First-principles data

CoFe, film, in (010) orientation,, approximately 10 Å thick, {110} in cubic notation, with tungsten replacing the outermost iron by DFT-LDA → net magnetic moment μ 1.22 μ_B/atom
rutile VO2 [P42/mnm] by RPBE → net magnetic moment μ 0.33 μ_B/atom
Fe2CoNiB2 [#8] by DFT (PBE) → net magnetic moment μ 0.87 μ_B/atom
Cu2Sb-type MnAlGe [#129], (100) surface, d_slab = 5.8 Å by DFT (PBE) → net magnetic moment μ 0.74 μ_B/atom
TiVO4 [#4] by WC → net magnetic moment μ 0.16 μ_B/atom
Co3Pd2, film, in (001) orientation,, approximately 8 Å thick, {210} in cubic notation, with silver replacing the outermost palladium by DFT (PBEsol) → net magnetic moment μ 1.14 μ_B/atom
CoRu, (001) film, about 12 Å thick, with Mn for the outermost Ru by DFT (PBEsol) → net magnetic moment μ 0.76 μ_B/atom
Al2MnCu [P4/mmm] by WC → net magnetic moment μ 0.50 μ_B/atom
HfSiC2, film, in (11-20) orientation,, approximately 10 Å thick, indexed in the ordered unit cell, with V on the outermost Hf sites by DFT (PBEsol) → net magnetic moment μ 0.08 μ_B/atom
Ni3Fe, film, in (111) orientation,, thickness ≈ 8 Å, Pd substituted for the outermost Ni by DFT (PBE) → net magnetic moment μ 1.07 μ_B/atom
CoAg [P-6m2], (11-20) surface, 9.2 Å film by optB88-vdW → net magnetic moment μ 0.80 μ_B/atom
ScBi2FeO6 [#146] by AM05+U (remark: not the ground state) → net magnetic moment μ 0.50 μ_B/atom